With vdW-DF-C09, we obtain for tetragonal Ti2Mn2VFeAl2 (space group No. 115) (remark: doubtful) a density of states within about 0.2 eV of the Fermi level of 1.167 states/eV per atom, a spin polarisation near the Fermi level of 8.44 % and a largest spin moment on one atom of 2.410 μB.
Calculations on rhombohedral PtAgF6 (space group No. 148) with PBEsol yield a density of states within about 0.2 eV of the Fermi level of 0.976 states/eV per atom.
With PBEsol, we obtain for orthorhombic In3B2SbAs4 (space group No. 44) (under uniaxial strain of -3.6% in the [100] direction, other dimensions fixed) a density of states within about 0.2 eV of the Fermi level of 0.175 states/eV per atom and a uniaxial stress, positive in tension of -3.921 GPa.
Calculations on tetragonal Ba5AuZn4 (space group No. 123) (+0.75% axial strain in the [100] direction) with r²SCAN yield a density of states within about 0.2 eV of the Fermi level of 0.867 states/eV per atom, an energy relative to the unstrained cell of 0.287 meV/atom and a uniaxial stress, positive in tension of 0.273 GPa.
With MGGAC, we obtain for TaPdTe4 (space group Cm) (+0.5% biaxial strain in the (100) plane) a density of states within about 0.2 eV of the Fermi level of 0.539 states/eV per atom.
With LDA, we obtain for HfInS2 (space group R-3m) a density of states within about 0.2 eV of the Fermi level of 0.424 states/eV per atom and a mean Fermi velocity of 5.969 10⁵ m/s.
Calculations on trigonal Mn2Fe3Al4 (space group No. 164) (P = 12 GPa) with PBEsol+SOC yield a density of states within about 0.2 eV of the Fermi level of 0.954 states/eV per atom, a largest spin moment on one atom of 2.272 μB and a largest orbital moment on one atom, in size of 0.051 μB.
With WC, we obtain for rhombohedral Mg4PdHg2 (space group No. 166) a density of states within about 0.2 eV of the Fermi level of 0.307 states/eV per atom.